Compound	System	Theory	Remark	Result
reaction Ru(Me-amd)* + O* → Ru(CH3NC(CH3)NCH2)* + OH* on Ru(10-15)	Me-amd: N,N'-dimethylacetamidinate	harmonic transition-state theory on optB88-vdW//rev-vdW-DF2	the same calculation in rev-vdW-DF2 missed its lab check on barriers	log10 of the forward reaction rate per site in s⁻¹ at unit coverages and 200 °C -3.1; log10 of the forward reaction rate per site in s⁻¹ at unit coverages and 300 °C -0.3; log10 of the forward reaction rate per site in s⁻¹ at unit coverages and 400 °C 1.7; log10 of the reverse rate constant in s⁻¹ at 300 °C, per site at unit coverages 0.3
MoO2(C2H4)Br* dissociation into MoO2Br* and C2H4* on Mo(110)	-	harmonic transition-state theory on rev-vdW-DF2	this method missed its lab check on barriers	log10 k_fwd (s⁻¹) at 200 °C 8.1; log10 k_fwd (s⁻¹) at 300 °C 9.1; log10 k_fwd (s⁻¹) at 400 °C 9.7; log10 of the reverse rate constant in s⁻¹ at 300 °C, per site at unit coverages 7.1